DFT results

r²SCAN+rVV10 run on tetratin triphosphide (R-3m, no. 166), (0001)-oriented surface finished: surface energy = 0.5 J/m^2
DFT-r2SCAN run on Nd2CoGe2 (C2/m, no. 12) finished: average volume per atom = 22 Å^3/atom